Calculated properties

r2SCAN (on a learned potential's structures, which DFT didn't relax again where its forces were small, with any size correction from that potential's own relaxations) gives orthorhombic CaO₃Ti (ion: O, by: vacancy, directions: 3) (remark: here with no correction for the supercell's size) a 3D O vacancy migration barrier of 0.41 eV.
r2SCAN+U (on a learned potential's structures, which DFT didn't relax again where its forces were small, with any size correction from that potential's own relaxations) predicts that rhombohedral FeGa₃La₄O₁₂ [R3̄c] (ion: O, by: vacancy, directions: 3) (remark: here with no correction for the supercell's size) has a 3D O vacancy migration barrier of 0.40 eV.
r2SCAN (on a learned potential's structures, which DFT didn't relax again where its forces were small, with any size correction from that potential's own relaxations) gives tetragonal Ge₂O₆Si [P4₂/mnm] (ion: O, by: vacancy, directions: 3) a 3D O vacancy migration barrier of 2.21 eV.
r2SCAN (on a learned potential's structures, which DFT didn't relax again where its forces were small, with any size correction from that potential's own relaxations) gives rhombohedral CuO₃Ta [R3̄c] (ion: O, by: vacancy, directions: 3) (remark: here with no correction for the supercell's size) a 3D O vacancy migration barrier of 0.88 eV.
r2SCAN+U (on a learned potential's structures, which DFT didn't relax again where its forces were small, with any size correction from that potential's own relaxations) predicts that orthorhombic Ba₂Cu₃O₅ [Cmmm] (remark: here with no correction for the supercell's size) has a 3D O vacancy migration barrier of 1.83 eV.
r2SCAN+U (on a learned potential's structures, which DFT didn't relax again where its forces were small, with any size correction from that potential's own relaxations) gives tetragonal Ba₂BiCoO₆ [I4/mmm] (ion: O, by: vacancy, directions: 3) a 3D O vacancy migration barrier of 0.89 eV.
r2SCAN (on a learned potential's structures, which DFT didn't relax again where its forces were small, with any size correction from that potential's own relaxations) predicts that cubic O₃SrTi [Pm3̄m] has a 3D O vacancy migration barrier of 0.53 eV.
r2SCAN (on a learned potential's structures, which DFT didn't relax again where its forces were small, with any size correction from that potential's own relaxations) predicts that cubic La₂O₃ [Ia3̄] (ion: O, by: vacancy, directions: 3) has a 3D O vacancy migration barrier of 0.77 eV.
r2SCAN+U (on a learned potential's structures, which DFT didn't relax again where its forces were small, with any size correction from that potential's own relaxations) gives monoclinic La₂NiO₆Sn [P2₁/c] (ion: O, by: vacancy, directions: 3) (remark: here with no correction for the supercell's size) a 3D O vacancy migration barrier of 1.03 eV.
r2SCAN (on a learned potential's structures, which DFT didn't relax again where its forces were small, with any size correction from that potential's own relaxations) predicts that orthorhombic LaScO3 [Pnma] (ion: O, by: vacancy, directions: 3) has a 3D O vacancy migration barrier of 0.66 eV.
r2SCAN+U (on a learned potential's structures, which DFT didn't relax again where its forces were small, with any size correction from that potential's own relaxations) predicts that orthorhombic La₂O₇Ti₂ [Cmc2₁] (remark: here with no correction for the supercell's size) has a 3D O vacancy migration barrier of 1.47 eV.
r2SCAN (on a learned potential's structures, which DFT didn't relax again where its forces were small, with any size correction from that potential's own relaxations) predicts that monoclinic CrGa₂La₃O₉ [C2] (ion: O, by: vacancy, directions: 3) (remark: here with no correction for the supercell's size) has a 3D O vacancy migration barrier of 0.54 eV.